{"formula": "symmetrical tilt grain boundary (336̄7)[11̄00] in hcp ruthenium", "xc": "RPBE", "remark": "not checked against measurements", "work of separation (W_sep) [J m⁻²]": 4.26}
{"formula": "amorphous In-Ga-Zn oxide (In:Ga:Zn = 2:2:1)", "case": "In atom (bonded to 5 O at 2.04 to 2.53 Å), defect-free, quenched sample 6", "xc": "LAK on r2SCAN geometries", "remark": "such values missed their lab check, which had only other elements; a learned potential made the glass", "¹¹⁵In NMR quadrupolar coupling parameter C_Q [MHz]": -218}
{"formula": "amorphous HfO2 with 6.7 OH per nm²", "case": "reaction O-[C3H9Si]* + Ru(EtCp)2 → O-Ru(EtCp)* + [C3H9Si]EtCp (Ru(EtCp)2 = bis(ethylcyclopentadienyl)ruthenium) at a full inhibitor layer of (dimethylamino)trimethylsilane (bound by SiMe3(NMe2) + H* → SiC3H9* + C2H7N; 2.5 per nm²), 1.19 nm² cell", "xc": "optB88-vdW//r2SCAN+rVV10", "remark": "not checked against measurements; from a constrained structure, not a true saddle; one patch of a glass that a learned potential made", "transition-state energy referenced to the reactants at infinite separation [eV]": 3.83, "activation barrier relative to the adsorbed state [eV]": 5.00}
{"formula": "one Sb atom on a free-standing octahedral (1T) PtS₂ monolayer missing one S atom from the upper face and a nearest S atom from the lower face", "xc": "RPBE on r2SCAN+rVV10 geometries", "remark": "not checked against measurements; the empty opening is metastable; leaving the opening costs more", "barrier to cross the sheet from its landing position [eV]": 1.65}
{"formula": "neutral loss of NH₂ on electron ionization of gaseous WF₂(NH₂) (products: WF₂⁺ + NH₂ + 2 e⁻)", "xc": "B2GP-PLYP-D3(BJ)//ωB97X-D3(BJ)", "remark": "not checked against measurements; a ground state's spin is unsure", "0 K thermochemical threshold energy [eV]": 12.42}
{"formula": "amorphous TiO2 with 4.1 OH per nm²", "case": "reaction C6H6N* + H2 → aniline + H* at a full inhibitor layer of aniline (bound by aniline + OH* → C6H6N* + H2O; 2.7 per nm²), 1.46 nm² cell", "xc": "rev-vdW-DF2//r2SCAN+rVV10", "remark": "r2SCAN+rVV10 missed its lab check on layers' densities and losses; one patch of a glass that a learned potential made", "activation barrier relative to the adsorbed state [eV]": 1.17, "transition-state energy referenced to the reactants at infinite separation [eV]": 1.03, "adsorbed-product state energy with respect to the isolated reactants [eV]": 0.32, "reaction energy between isolated reactants and isolated products [eV]": 1.38, "desorption energy of the gaseous by-product [eV]": 1.06}
{"formula": "O vacancy with 2 N in place of 2 O beside it near the interface of amorphous Al2O3 on bixbyite In2O3(001)", "case": "0.0 Å from interface 1, on the bixbyite In₂O₃ side", "xc": "r2SCAN", "remark": "one site in one model; shallow levels aren't counted; includes a wider rearrangement of the stack", "most stable charge state from the valence-band maximum to the conduction-band minimum of bixbyite In₂O₃ [e]": 4}
{"formula": "bare W(110) surface", "case": "reaction Hf(NMe2)4 → Hf(NMe2)3* + NMe2* (Hf(NMe2)4 = tetrakis(dimethylamido)hafnium) at a full inhibitor layer of benzenethiol (bound by PhSH → C6H5* + S* + ½ H2; 2.0 per nm²), 1.48 nm² supercell, gas pressure 10 Pa", "xc": "transition-state theory on rev-vdW-DF2//r2SCAN+rVV10", "remark": "not checked against measurements; the inhibitors move aside, over an unknown barrier; with estimated vibrations", "log10 of the rate constant from the adsorbed state in s⁻¹ at 250 °C": -4.5}
{"formula": "bare Mo(110) surface", "case": "band of the wag of CH2 bonded to C and S (mixed with the rock of CH3 bonded to C; one mode per cell) at the reacting site after the step EtSH → SEt* + H* (EtSH dissociates at a bond to H), slab model with a cell area of 1.1 nm²", "xc": "rev-vdW-DF2", "remark": "such values missed their lab check in r2SCAN+rVV10; the product may have lower forms", "harmonic vibrational frequency [cm-1]": 1198}
{"formula": "the gas-phase dissociation ZnEtF⁺ → ZnF⁺ + C2H5", "xc": "ωB97M-V//ωB97X-D3(BJ)", "remark": "not checked against measurements", "0 K dissociation energy [eV]": 2.60}
{"formula": "α-AlF₃", "case": "Fe_Al", "xc": "DD-RSH-CAM", "remark": "this method missed its lab check on levels", "emission FWHM at 300 K for hole capture in charge state -1 [eV]": 0.91}
{"formula": "dissociative electron ionisation of an isolated CH₂FCl molecule giving neutral CH₂F, Cl⁺ and 2 outgoing electrons", "xc": "PBE0-D3(BJ)//ωB97X-D3(BJ)", "0 K thermochemical threshold energy [eV]": 16.54}
{"formula": "amorphous InGaZnO4", "case": "O atom (bonded to 1 Ga and 3 Zn; to 1 In, 1 Ga and 2 Zn without the defect; 2.46 Å from the defect) at interstitial H (charge -1; as a hydroxyl; nearest metals Zn at 2.3 Å, Ga at 2.4 Å, Zn at 2.6 Å, Ga at 2.7 Å and Zn at 2.7 Å)", "xc": "HSE06 on r2SCAN geometries", "remark": "such values missed their lab check; a learned potential made the glass; the structure isn't a minimum in HSE06; it may ionize in a larger cell; metals trap two of the electrons, and in HSE06 such forms are almost never as stable as charge +1; includes a lasting rearrangement of the glass", "C_Q(¹⁷O) [MHz]": -3.41}
{"formula": "a 2-atom W cluster on monolayer MoTe2", "case": "lowest flat-lying form", "xc": "r2SCAN+rVV10", "shortest W-W distance in the cluster [Å]": 2.14, "min. distance to a surface tellurium atom [Å]": 2.78, "total Bader charge of the cluster [e]": 0.32, "net Hirshfeld spin moment of the cluster [μB]": 0.2, "E_adh (vs. isolated cluster at its as-adsorbed geometry, positive if bound) [eV]": 2.01}
{"formula": "gaseous Ir(CO)(N2)", "case": "name: carbonyl(dinitrogen)iridium", "xc": "ωB97X-D3(BJ)", "Hirshfeld charge on Ir [e]": -0.07, "carbonyl ligand Hirshfeld charge q(CO) [e]": -0.03, "Hirshfeld charge on the dinitrogen ligand [e]": 0.10, "Hirshfeld spin population ρ_spin(Ir)": 1.02, "Hirshfeld spin population on the carbonyl ligand": -0.02, "Hirshfeld spin population on the dinitrogen ligand": 0.00}
{"formula": "pair of neutral Ag and W atoms in vacuum", "case": "lowest state found, classical two-body scattering using the repulsive portion of V(R), COM collision energy", "xc": "scalar-relativistic r2SCAN", "remark": "not checked against measurements", "σMT(E = 100 eV) [Å²]": 5.14, "σMT(E = 300 eV) [Å²]": 3.37, "σMT(E = 1000 eV) [Å²]": 1.99, "σMT(E = 3000 eV) [Å²]": 1.13}